formula, space group, method, result
AcHO, Pnma, r2SCAN, ΔH_f -2.36 eV atom⁻¹
orthorhombic CoTe2, Pnnm, r2SCAN, maximum on-site magnetic moment 1.17 μB; saturation magnetisation μ_0M_s 0.17 T; absolute spin polarisation at the Fermi level 100 %; energy advantage of parallel spin alignment over the best alternative arrangement 86 meV per magnetic atom